Computed values

Calculations on a slab cut parallel to the (001) plane of Sn₂Ag₂Ba₃ (~8 Å thick, indexed on the ordered crystal's axes) with PBEsol yield a density of states within about 0.2 eV of the Fermi energy of 0.909 states/eV per atom. With r²SCAN, we obtain for tetragonal ZnCu₂Au (100) (I4/mmm) (3.8 Å thick) (remark: doubtful: the k-mesh, or the interpolation on it, may be too coarse) a density of states within about 0.2 eV of the Fermi energy of 0.423 states/eV per atom. With PBEsol, we obtain for the (110) surface of Ti8Ta (I4/mmm) (12.2 Å film) a density of states within about 0.2 eV of the Fermi energy of 1.931 states/eV per atom. Calculations on a slab cut parallel to the (100) plane of AlCuCa (ca. 14 Å thick, in the ordered crystal's own setting, outermost Cu sites occupied by Ag) with LDA yield a density of states within about 0.2 eV of the Fermi energy of 0.474 states/eV per atom. Calculations on hexagonal Rh₃Ru₄ (0001) (P6₃/m) (10.7 Å thick) with r²SCAN yield a density of states within about 0.2 eV of the Fermi energy of 1.304 states/eV per atom. Calculations on tetragonal Cu₄MnS₅ (100) (I4̄) (12.1 Å thick) with PBEsol yield a density of states within about 0.2 eV of the Fermi energy of 0.430 states/eV per atom, a degree of spin polarisation around E_F of 42.65 % and a largest single-site spin moment (m_max) of 1.817 Bohr magnetons. Calculations on monoclinic TaMoTiC₃ (010) (C2/m) (4.6 Å thick) with r²SCAN yield a density of states within about 0.2 eV of the Fermi energy of 0.478 states/eV per atom. Calculations on monoclinic AuRuLa₄ (010) (C2/c) (12.7 Å thick) with r²SCAN yield a density of states within about 0.2 eV of the Fermi energy of 1.052 states/eV per atom.